Relaxed structures from a DFT study of an O vacancy near the interface of HfO2 on GaN(0001)

They can include metastable forms and reference structures, such as a clean host or a free molecule. Learned potentials proposed many of the starting structures, and made any amorphous part.

A reaction's end (Ga75H5Hf36N75O72, charge +1), relaxed in r2SCAN:
263
Lattice="11.4785 0 0 -0.4415 11.47 0 0.3635 -0.1144 23.3649" pbc="T T T"
N 1.803 6.998 0.047
N 6.702 0.396 0.074
N 8.942 2.579 0.076
N 5.768 3.336 0.065
N 2.556 3.953 0.065
N 10.966 4.707 0.142
N 4.886 6.344 0.075
N 10.221 7.859 0.104
N 0.978 10.229 0.091
N 0.544 1.54 0.187
N 6.968 8.604 0.189
N 4.143 9.314 0.195
N 7.999 5.608 0.268
N 9.31 10.899 0.327
N 3.66 0.944 0.367
Ga 4.358 4.533 0.704
Ga 0.546 8.402 0.691
Ga 8.778 9.062 0.736
Ga 8.468 0.82 0.781
Ga 10.733 2.883 0.829
Ga 7.531 3.762 0.787
Ga 1.258 5.246 0.765
Ga 9.822 6.088 0.833
Ga 5.823 10.053 0.834
Ga 2.777 10.566 0.765
Ga 5.381 1.593 0.884
Ga 2.231 2.179 0.866
Ga 6.618 6.834 0.936
Ga 3.509 7.557 0.853
Ga -0.358 11.344 0.999
N 8.463 0.745 2.747
N 4.439 4.553 2.7
N 1.356 5.301 2.733
N 0.509 8.37 2.691
N 8.871 9.116 2.725
N 5.374 1.521 2.807
N 2.262 2.24 2.808
N 10.675 2.985 2.786
N 7.571 3.796 2.751
N 9.773 6.084 2.779
N 6.657 6.835 2.839
N 3.566 7.594 2.783
N 5.817 9.955 2.786
N 2.721 10.644 2.752
N -0.381 11.39 2.89
Ga 6.708 0.252 3.428
Ga 3.6 0.961 3.402
Ga 8.899 2.517 3.412
Ga 5.792 3.318 3.395
Ga 2.69 4.04 3.392
Ga 11.088 4.786 3.407
Ga 8.016 5.571 3.429
Ga 4.879 6.314 3.418
Ga 1.791 7.083 3.395
Ga 10.221 7.878 3.383
Ga 7.121 8.645 3.414
Ga 4.049 9.393 3.393
Ga 0.977 10.114 3.429
Ga 9.301 10.894 3.418
Ga 0.505 1.728 3.461
N 5.809 3.301 5.347
N 6.708 0.227 5.368
N 3.604 0.978 5.353
N 0.505 1.749 5.4
N 8.907 2.517 5.373
N 2.709 4.053 5.354
N 11.101 4.808 5.371
N 8.02 5.582 5.379
N 4.912 6.342 5.365
N 1.816 7.099 5.359
N 10.223 7.873 5.353
N 7.137 8.634 5.368
N 4.05 9.389 5.352
N 0.957 10.142 5.382
N 9.329 10.913 5.369
Ga 8.469 0.728 6.014
Ga 5.377 1.501 5.965
Ga 2.282 2.259 5.987
Ga 10.669 3.035 6.033
Ga 7.581 3.795 5.997
Ga 4.477 4.561 5.99
Ga 1.384 5.32 6.014
Ga 9.79 6.094 6.014
Ga 6.683 6.856 6.006
Ga 3.585 7.615 5.998
Ga 0.499 8.367 6.027
Ga 8.9 9.136 6.026
Ga 5.813 9.909 5.996
Ga 2.727 10.663 5.993
Ga 11.1 11.426 6
N 5.397 1.49 7.906
N 2.293 2.269 7.936
N 7.599 3.795 7.95
N 4.5 4.566 7.935
N 5.817 9.909 7.946
N 2.728 10.673 7.941
N 11.549 -0.017 7.955
N 8.485 0.72 7.966
N 10.689 3.051 8.007
N 1.396 5.331 7.986
N 9.796 6.098 7.983
N 6.691 6.866 7.97
N 3.59 7.621 7.963
N 0.497 8.375 7.992
N 8.912 9.147 7.986
Ga 3.634 0.997 8.536
Ga 5.82 3.269 8.533
Ga 6.709 0.216 8.579
Ga 0.543 1.752 8.603
Ga 8.913 2.503 8.579
Ga 2.742 4.048 8.561
Ga 8.024 5.59 8.588
Ga 4.919 6.349 8.591
Ga 1.834 7.116 8.624
Ga 7.141 8.658 8.625
Ga 4.058 9.408 8.586
Ga 0.952 10.181 8.567
Ga 9.368 10.923 8.642
Ga 11.114 4.847 8.659
Ga 10.208 7.872 8.669
N 6.731 0.21 10.527
N 3.666 1.008 10.463
N 8.925 2.49 10.545
N 5.836 3.254 10.462
N 2.788 4.045 10.506
N 8.014 5.587 10.546
N 4.053 9.425 10.543
N 0.949 10.204 10.505
N 0.577 1.778 10.584
N 4.903 6.356 10.562
N 1.825 7.124 10.62
N 10.201 7.872 10.646
N 7.139 8.679 10.577
N 9.398 10.934 10.609
N 11.135 4.87 10.686
Ga 7.576 3.777 11.044
Ga 2.391 2.267 11.124
Ga 10.687 3.043 11.103
Ga 4.558 4.53 11.132
Ga 6.693 6.893 11.119
Ga 0.487 8.457 11.135
Ga 2.724 10.719 11.077
Ga 8.474 0.689 11.165
Ga 5.422 1.49 11.16
Ga 1.505 5.286 11.184
Ga 3.603 7.667 11.187
Ga 5.799 9.947 11.241
Ga 11.594 -0.009 11.258
Ga 9.72 6.111 11.347
Ga 8.89 9.168 11.354
O 7.568 3.674 12.905
H 8.85 9.252 12.908
O 2.521 11.024 12.867
O 5.418 1.255 12.968
O 2.535 2.37 13.015
O 10.599 2.881 12.971
O 4.886 4.24 12.958
O 2.152 5.307 13.002
O 6.486 6.892 12.966
O 0.681 8.674 13.006
O 0.344 0.138 13.134
O 8.383 0.66 13.087
O 3.478 7.915 13.077
O 5.707 9.929 13.105
O 9.258 6.126 13.163
Hf 1.646 7.129 13.888
Hf 0.727 1.995 13.969
Hf 8.822 2.493 13.984
Hf 3.935 0.829 14.141
Hf 6.597 5.117 14.09
Hf 5.251 8.047 14.157
Hf 1.226 10.262 14.343
Hf 3.504 4.415 14.383
O 4.789 6.071 14.609
Hf 6.91 11.103 14.566
O 0.045 6.174 14.707
O 6.877 9.039 14.981
Hf 9.513 6.106 15.072
O 1.874 0.86 15.165
O 1.55 3.45 15.201
O 8.602 4.169 15.191
O 3.058 10.502 15.213
O 7.669 1.646 15.442
O 10.429 1.946 15.394
O 4.029 2.512 15.447
O 5.586 0.326 15.522
O 2.506 6.011 15.479
O 1.474 8.355 15.503
O 7.439 6.428 15.568
O 5.966 4.119 15.756
O 11.287 10.246 15.78
H 10.495 4.6 15.885
O 8.532 10.745 15.921
O 4.358 8.455 16.083
O 9.725 7.918 16.221
Hf 0.822 5.002 16.282
Hf 5.985 2.189 16.644
Hf 10.647 0.27 16.657
Hf 7.854 8.81 16.678
Hf 4.224 10.46 16.873
Hf 2.546 2.217 17.008
Hf 3.112 7.243 16.994
Hf 9.359 3.342 17.071
Hf -0.006 8.662 17.092
O 6.239 10.023 17.214
Hf 6.793 5.359 17.329
O 4.757 5.956 17.311
O 2.492 4.341 17.366
O 0.785 1.366 17.498
O 7.426 3.312 17.608
O 0.478 6.581 17.57
O 3.475 0.511 17.714
O 11.362 3.923 17.777
O 9.074 5.304 17.77
O 2.006 8.888 17.883
O 7.229 7.299 18.025
O 9.808 1.55 18.063
O 4.453 2.838 18.088
O 10.624 10.232 18.183
O 5.981 0.797 18.253
Hf 3.937 4.781 18.731
O 8.19 9.602 18.716
O 4.39 9.792 18.853
O 3.065 6.735 19.033
Hf 10.715 5.585 19.056
Hf 11.536 2.311 19.204
O 5.99 4.884 19.236
Hf 6.349 10.565 19.191
O 2.188 2.636 19.316
O 10.101 7.549 19.259
Hf 4.252 1.188 19.604
O 10.039 3.688 19.73
Hf 2.79 9.013 19.728
Hf 7.953 7.695 19.844
Hf 9.631 10.564 19.948
O 11.374 0.642 20.329
O 2.327 10.818 20.344
O 8.311 0.226 20.412
O 1.207 5.144 20.46
O 6.424 8.917 20.475
O 5.659 0.095 20.73
O 5.499 2.548 20.666
O 1.227 7.893 20.73
O 3.828 4.76 20.873
O 10.014 5.881 21.105
O 3.909 7.937 21.126
O 9.007 8.922 21.122
Hf 6.161 4.421 21.172
O 6.941 6.457 21.166
O 11.188 9.915 21.189
O 0.253 2.892 21.326
O 7.897 3.431 21.286
Hf 2.52 6.447 21.264
Hf 10.76 7.913 21.346
O 2.934 1.525 21.398
Hf 2.178 3.366 21.362
Hf 7.034 1.356 21.511
Hf 1.411 0.01 21.656
Hf 9.982 3.891 21.742
Hf 5.701 7.995 22.088
H 8.267 5.733 22.641
H 3.999 0.928 22.715
H 9.766 10.774 22.68

A reaction's end (Ga75H5Hf36N75O72, charge +1), relaxed in r2SCAN:
263
Lattice="11.4785 0 0 -0.4415 11.47 0 0.3635 -0.1144 23.3649" pbc="T T T"
N 8.958 2.614 0.047
N 5.797 3.341 0.033
N 6.717 0.407 0.081
N 2.568 3.951 0.112
N 10.992 4.727 0.114
N 4.918 6.35 0.055
N 1.834 7.013 0.1
N 10.238 7.889 0.121
N 1.002 10.229 0.125
N 0.58 1.592 0.167
N 8.021 5.625 0.242
N 7.004 8.62 0.168
N 4.177 9.327 0.175
N 9.329 10.929 0.316
N 3.684 0.955 0.403
Ga 4.39 4.542 0.691
Ga 0.561 8.415 0.723
Ga 8.801 9.093 0.75
Ga 8.482 0.85 0.765
Ga 10.739 2.912 0.808
Ga 7.549 3.782 0.768
Ga 1.276 5.25 0.798
Ga 9.839 6.103 0.816
Ga 3.58 7.592 0.845
Ga 5.839 10.06 0.82
Ga 2.82 10.57 0.778
Ga 5.408 1.609 0.89
Ga 2.256 2.18 0.915
Ga 6.64 6.847 0.927
Ga -0.343 11.388 0.986
N 8.475 0.769 2.737
N 7.58 3.816 2.738
N 4.455 4.566 2.695
N 0.519 8.387 2.708
N 8.882 9.14 2.729
N 5.39 1.541 2.815
N 2.275 2.252 2.842
N 10.684 3.006 2.774
N 1.366 5.314 2.752
N 9.784 6.099 2.766
N 6.671 6.854 2.829
N 3.588 7.61 2.781
N 5.833 9.972 2.781
N 2.738 10.657 2.763
N -0.369 11.417 2.878
Ga 6.723 0.269 3.427
Ga 3.62 0.973 3.416
Ga 8.907 2.538 3.406
Ga 5.807 3.335 3.399
Ga 2.71 4.056 3.401
Ga 11.09 4.803 3.412
Ga 8.026 5.587 3.423
Ga 4.895 6.326 3.415
Ga 1.811 7.102 3.392
Ga 10.226 7.892 3.382
Ga 7.129 8.664 3.414
Ga 4.068 9.407 3.399
Ga 0.987 10.14 3.428
Ga 9.312 10.922 3.415
Ga 0.507 1.751 3.469
N 6.712 0.247 5.371
N 3.613 0.996 5.367
N 0.502 1.769 5.406
N 8.906 2.538 5.369
N 5.816 3.317 5.352
N 2.716 4.069 5.363
N 11.095 4.824 5.374
N 8.018 5.599 5.374
N 4.918 6.354 5.365
N 1.821 7.116 5.353
N 10.219 7.891 5.35
N 7.135 8.653 5.368
N 4.056 9.407 5.356
N 0.957 10.168 5.38
N 9.33 10.939 5.367
Ga 11.54 -0.023 6.008
Ga 8.47 0.753 6.023
Ga 5.384 1.521 5.982
Ga 2.282 2.272 5.989
Ga 10.663 3.049 6.04
Ga 7.583 3.814 6.005
Ga 4.487 4.575 6
Ga 1.382 5.337 6.004
Ga 9.782 6.113 6.016
Ga 6.685 6.874 6.008
Ga 3.589 7.63 5.991
Ga 0.499 8.387 6.008
Ga 8.896 9.162 6.02
Ga 5.816 9.931 6.003
Ga 2.73 10.68 5.996
N 5.397 1.516 7.928
N 2.281 2.277 7.939
N 4.503 4.576 7.949
N 2.723 10.693 7.944
N 11.539 0.001 7.965
N 8.475 0.754 7.976
N 10.673 3.06 8.014
N 7.595 3.817 7.958
N 1.381 5.342 7.973
N 9.773 6.118 7.984
N 6.681 6.885 7.972
N 3.581 7.636 7.952
N 0.488 8.395 7.965
N 8.895 9.179 7.977
N 5.81 9.934 7.954
Ga 3.631 1.016 8.545
Ga 2.731 4.059 8.541
Ga 6.708 0.239 8.603
Ga 0.53 1.771 8.618
Ga 8.898 2.532 8.617
Ga 5.833 3.289 8.571
Ga 11.091 4.857 8.641
Ga 8.001 5.604 8.608
Ga 4.907 6.37 8.591
Ga 1.818 7.133 8.595
Ga 10.196 7.905 8.638
Ga 7.131 8.678 8.626
Ga 4.049 9.421 8.581
Ga 0.945 10.192 8.557
Ga 9.348 10.953 8.65
N 3.66 1.029 10.476
N 5.856 3.281 10.516
N 2.761 4.055 10.48
N 4.031 9.428 10.534
N 0.942 10.201 10.493
N 6.731 0.236 10.553
N 0.558 1.792 10.613
N 8.902 2.531 10.587
N 7.972 5.609 10.571
N 4.872 6.376 10.561
N 1.788 7.129 10.577
N 10.179 7.922 10.599
N 7.116 8.701 10.578
N 9.367 10.97 10.616
N 11.091 4.879 10.656
Ga 2.378 2.287 11.129
Ga 4.524 4.546 11.095
Ga 1.452 5.295 11.111
Ga 6.656 6.929 11.143
Ga 0.465 8.459 11.126
Ga 2.712 10.729 11.066
Ga 11.579 -0.022 11.229
Ga 8.466 0.739 11.237
Ga 5.417 1.508 11.189
Ga 10.664 3.062 11.153
Ga 7.586 3.811 11.178
Ga 3.548 7.675 11.176
Ga 5.773 9.966 11.234
Ga 9.705 6.164 11.27
Ga 8.867 9.198 11.345
O 4.75 4.222 12.93
H 8.803 9.303 12.899
O 2.497 11.011 12.851
O 5.421 1.274 13.001
O 2.522 2.409 13.028
O 10.593 2.891 13.022
O 1.959 5.239 12.95
O 6.353 6.968 12.984
O 0.582 8.584 13.014
O 0.343 0.018 13.099
O 8.384 0.795 13.149
O 7.653 3.81 13.099
O 9.281 6.335 13.061
O 3.304 7.891 13.057
O 5.595 9.984 13.086
Hf 0.679 1.849 13.929
Hf 1.491 7.009 13.908
Hf 6.289 5.156 14.044
Hf 3.931 0.77 14.152
Hf 8.884 2.582 14.23
Hf 5.055 8.107 14.153
Hf 3.239 4.277 14.295
Hf 1.222 10.168 14.334
Hf 6.838 11.173 14.536
O 4.58 6.09 14.582
O 11.356 6.05 14.826
Hf 9.346 6.274 14.958
O 6.723 9.07 14.951
O 1.927 0.765 15.124
O 3.099 10.359 15.123
O 1.426 3.329 15.218
O 10.531 1.594 15.28
O 3.96 2.511 15.427
O 5.515 0.327 15.55
O 7.608 1.673 15.481
O 2.319 5.786 15.464
O 7.357 6.299 15.537
O 1.475 8.243 15.483
O 9.259 4.264 15.565
O 5.984 4.091 15.706
O 11.293 10.129 15.794
O 8.465 10.729 15.855
O 4.304 8.343 16.134
O 9.616 7.927 16.23
H 10.892 2.525 16.396
Hf 0.555 4.86 16.351
Hf 7.721 8.86 16.628
Hf 10.594 0.072 16.718
Hf 5.93 2.202 16.679
Hf 2.929 7.121 16.942
Hf 4.166 10.348 16.86
Hf 2.503 2.12 16.961
O 11.002 3.166 17.168
O 4.399 5.664 17.219
Hf -0.044 8.551 17.155
O 6.187 10.139 17.189
Hf 6.418 5.451 17.349
O 0.836 1.133 17.506
O 0.831 6.605 17.534
O 2.059 4.181 17.557
O 3.517 0.468 17.671
O 7.26 3.447 17.666
Hf 9.171 4.008 17.736
O 2.039 8.927 17.838
O 6.82 7.468 17.877
O 4.337 2.854 18.042
O 10.726 10.102 18.226
O 6.02 0.895 18.343
O 9.908 0.945 18.445
O 8.388 5.667 18.498
O 8.208 9.575 18.606
Hf 3.612 4.679 18.843
O 4.399 9.798 18.867
O 3.103 6.76 19.029
Hf 11.549 2.106 19.14
O 10.377 7.573 19.064
Hf 11.283 5.796 19.209
Hf 6.353 10.544 19.189
O 5.688 4.953 19.252
O 2.22 2.477 19.38
O 10.266 3.816 19.484
Hf 4.255 1.166 19.579
Hf 8.004 7.504 19.567
Hf 2.827 8.918 19.673
Hf 9.641 10.609 19.871
O 1.468 5.062 20.323
O 2.344 10.715 20.349
O 11.481 0.617 20.446
O 6.456 8.834 20.353
O 8.28 0.137 20.481
O 5.507 2.53 20.635
O 1.246 7.749 20.738
O 5.649 0.059 20.751
O 9.007 8.76 20.898
O 3.822 4.673 21.002
O 7.952 3.44 21.147
Hf 6.139 4.413 21.102
O 10.176 5.89 21.102
O 6.999 6.425 21.096
O 3.96 7.887 21.149
O 11.673 2.95 21.247
O 11.151 9.896 21.224
O 2.976 1.462 21.448
Hf 2.636 6.441 21.406
Hf 10.748 7.936 21.37
Hf 7.016 1.322 21.497
Hf 2.159 3.26 21.462
Hf 1.493 -0.094 21.678
Hf 9.984 3.925 21.667
Hf 5.84 7.985 21.999
H 8.261 5.75 22.618
H 9.793 10.809 22.669
H 4.007 0.943 22.75

A reaction's end (Ga75H5Hf36N75O72, charge +1), relaxed in HSE06:
263
Lattice="11.4785 0 0 -0.4415 11.47 0 0.3635 -0.1144 23.3649" pbc="T T T"
N 6.716 0.446 0.076
N 8.925 2.641 0.109
N 5.741 3.432 0.1
N 4.882 6.426 0.136
N 10.258 7.891 0.057
N 0.994 10.293 0.09
N 0.597 1.68 0.168
N 2.559 4.03 0.181
N 10.96 4.752 0.189
N 1.848 7.067 0.205
N 7.012 8.655 0.188
N 4.168 9.372 0.195
N 3.653 1.024 0.331
N 8.006 5.655 0.256
N 9.338 10.971 0.303
Ga 0.548 8.466 0.698
Ga 8.836 9.109 0.699
Ga 2.801 10.633 0.748
Ga 8.479 0.877 0.792
Ga 10.713 2.955 0.844
Ga 7.513 3.82 0.801
Ga 4.355 4.617 0.763
Ga 9.825 6.145 0.831
Ga 5.843 10.095 0.833
Ga 5.382 1.665 0.856
Ga 2.259 2.249 0.941
Ga 1.24 5.306 0.851
Ga 3.561 7.657 0.926
Ga 6.64 6.887 0.955
Ga -0.323 11.454 0.95
N 0.509 8.431 2.704
N 8.887 9.17 2.705
N 2.734 10.702 2.743
N 8.468 0.793 2.751
N 5.378 1.571 2.791
N 10.673 3.033 2.807
N 7.567 3.847 2.766
N 4.442 4.614 2.75
N 1.348 5.354 2.802
N 9.77 6.138 2.784
N 3.582 7.658 2.842
N 5.829 10.004 2.787
N 0.071 -0.012 2.853
N 2.273 2.288 2.861
N 6.667 6.888 2.853
Ga 6.711 0.302 3.422
Ga 3.616 1.006 3.415
Ga 8.896 2.565 3.417
Ga 5.791 3.362 3.405
Ga 2.694 4.096 3.426
Ga 11.073 4.835 3.428
Ga 8.018 5.619 3.439
Ga 4.892 6.37 3.448
Ga 1.793 7.146 3.408
Ga 10.223 7.93 3.383
Ga 7.139 8.7 3.407
Ga 4.061 9.457 3.408
Ga 0.98 10.179 3.411
Ga 9.317 10.945 3.398
Ga 0.502 1.779 3.473
N 6.707 0.266 5.368
N 3.611 1.015 5.365
N 0.498 1.787 5.41
N 8.9 2.554 5.38
N 5.809 3.333 5.359
N 2.709 4.091 5.382
N 11.087 4.844 5.39
N 8.014 5.619 5.388
N 4.917 6.381 5.39
N 1.815 7.142 5.371
N 10.216 7.913 5.355
N 7.137 8.676 5.366
N 4.053 9.435 5.364
N 0.956 10.19 5.371
N 9.33 10.954 5.358
Ga 11.537 -0.009 5.998
Ga 8.468 0.764 6.012
Ga 5.381 1.536 5.978
Ga 2.279 2.291 5.983
Ga 10.659 3.066 6.04
Ga 7.578 3.831 6.003
Ga 4.482 4.597 5.999
Ga 1.376 5.359 6.01
Ga 9.779 6.135 6.017
Ga 6.686 6.9 6.013
Ga 3.586 7.657 5.997
Ga 0.494 8.411 6.01
Ga 8.895 9.18 6.02
Ga 5.816 9.949 5.999
Ga 2.725 10.7 5.993
N 5.396 1.518 7.922
N 2.282 2.284 7.93
N 4.5 4.588 7.944
N 2.723 10.694 7.941
N 11.537 0.003 7.955
N 8.474 0.75 7.97
N 10.672 3.064 8.018
N 7.595 3.822 7.957
N 1.383 5.351 7.979
N 9.776 6.126 7.984
N 6.685 6.896 7.977
N 3.585 7.647 7.961
N 0.487 8.402 7.97
N 8.895 9.182 7.982
N 5.813 9.935 7.951
Ga 3.626 1.019 8.527
Ga 5.824 3.298 8.545
Ga 2.735 4.063 8.531
Ga 0.945 10.198 8.55
Ga 6.705 0.236 8.589
Ga 0.535 1.769 8.596
Ga 8.893 2.527 8.598
Ga 11.093 4.866 8.633
Ga 8.006 5.614 8.597
Ga 4.912 6.376 8.588
Ga 1.822 7.141 8.591
Ga 10.197 7.907 8.641
Ga 7.131 8.683 8.634
Ga 4.054 9.429 8.585
Ga 9.352 10.953 8.642
N 6.72 0.218 10.541
N 3.652 1.02 10.453
N 5.843 3.278 10.481
N 2.772 4.042 10.469
N 4.044 9.43 10.545
N 0.945 10.2 10.485
N 0.569 1.775 10.585
N 8.896 2.507 10.58
N 11.102 4.871 10.649
N 7.983 5.604 10.556
N 4.885 6.369 10.558
N 1.802 7.127 10.576
N 10.188 7.904 10.606
N 7.119 8.691 10.592
N 9.373 10.96 10.614
Ga 5.407 1.507 11.136
Ga 2.38 2.277 11.114
Ga 10.678 3.045 11.079
Ga 7.569 3.807 11.11
Ga 4.53 4.543 11.099
Ga 1.469 5.287 11.091
Ga 6.668 6.911 11.149
Ga 0.476 8.455 11.108
Ga 2.714 10.726 11.052
Ga 11.587 -0.027 11.229
Ga 8.45 0.702 11.206
Ga 3.568 7.668 11.166
Ga 9.71 6.145 11.293
Ga 8.878 9.181 11.339
Ga 5.782 9.957 11.264
O 2.518 11.005 12.845
O 5.384 1.3 12.938
O 10.606 2.809 12.944
O 4.792 4.226 12.935
O 2.055 5.237 12.904
H 8.831 9.289 12.899
O 2.52 2.369 13.017
O 7.6 3.745 13.021
O 6.388 6.903 12.996
O 0.646 8.596 12.986
O 0.359 0.009 13.105
O 9.271 6.258 13.078
O 3.384 7.861 13.054
O 5.671 9.95 13.136
O 8.321 0.689 13.159
Hf 0.677 1.839 13.945
Hf 1.543 7.002 13.865
Hf 8.884 2.515 13.993
Hf 3.964 0.776 14.115
Hf 6.359 5.118 14.086
Hf 5.102 8.041 14.18
Hf 3.276 4.272 14.275
Hf 1.275 10.136 14.318
O 4.671 6.048 14.628
O 11.433 5.961 14.639
Hf 6.918 11.015 14.62
Hf 9.428 6.191 14.993
O 6.818 8.957 14.968
O 1.434 3.343 15.133
O 3.149 10.401 15.122
O 1.913 0.768 15.155
O 10.486 1.669 15.309
O 9.244 4.086 15.328
O 3.999 2.478 15.413
O 2.387 5.807 15.386
O 1.504 8.227 15.448
O 5.624 0.368 15.524
O 7.446 6.219 15.589
O 7.823 1.761 15.663
O 6.032 4.038 15.77
O -0.095 10.104 15.791
O 8.559 10.666 15.871
O 4.297 8.327 16.13
O 9.678 7.923 16.189
Hf 0.623 4.872 16.25
Hf 10.741 0.082 16.644
Hf 5.883 2.171 16.724
Hf 7.813 8.758 16.67
H 10.259 5.711 16.778
Hf 4.218 10.329 16.846
Hf 2.514 2.096 16.898
Hf 9.097 2.834 17.029
Hf 2.964 7.03 16.972
O 6.254 10.111 17.122
Hf 0.036 8.493 17.175
O 2.301 4.147 17.296
O 4.517 5.693 17.29
Hf 6.538 5.384 17.418
O 0.835 6.504 17.411
O 0.779 1.353 17.547
O 10.95 3.773 17.584
O 3.502 0.407 17.68
O 7.349 3.357 17.714
O 6.835 7.427 17.923
O 2.059 8.821 17.86
O 9.746 1.254 18.073
O 4.277 2.696 18.134
O 10.692 10.143 18.167
O 6.065 0.824 18.326
O 8.446 5.727 18.569
O 8.226 9.49 18.63
Hf 3.637 4.596 18.848
Hf 10.348 5.534 18.822
O 4.434 9.797 18.841
O 10.624 7.56 19.03
O 3.005 6.611 19.068
Hf 11.475 2.328 19.236
Hf 6.41 10.481 19.152
O 5.727 4.783 19.259
O 1.845 3.171 19.497
Hf 4.325 0.943 19.641
O 9.956 3.673 19.695
Hf 7.886 7.476 19.731
Hf 2.87 8.825 19.703
Hf 9.68 10.45 19.89
O 11.457 0.563 20.25
O 8.371 0.1 20.4
O 6.485 8.837 20.422
O 2.448 10.673 20.361
O 5.754 -0.056 20.739
O 5.503 2.381 20.721
O 9.92 5.921 20.943
O 1.425 7.911 20.905
O 9.097 8.665 20.881
O 3.805 4.64 20.994
O 1.208 5.219 21.135
O 4.045 7.866 21.092
O 2.837 1.516 21.162
Hf 6.046 4.304 21.159
O 6.867 6.375 21.16
Hf 10.894 7.771 21.24
O 11.185 9.831 21.168
O 7.855 3.345 21.279
O 11.484 2.814 21.357
Hf 7.106 1.268 21.472
Hf 2.671 6.408 21.548
Hf 1.478 -0.103 21.552
Hf 1.936 3.349 21.59
Hf 9.88 3.936 21.718
Hf 5.78 7.999 22.078
H 8.217 5.787 22.638
H 3.962 1.035 22.684
H 9.784 10.876 22.656
